| Crystal | Symmetry | Functional | Atomic volume [Å³ per atom] |
|---|---|---|---|
| BaPd<sub>4</sub>O<sub>8</sub> | R-3m, No. 166 | PBEsol | 15.7 |
| Nb<sub>2</sub>MoIr | Fm-3m, No. 225 | r2SCAN | 16.3 |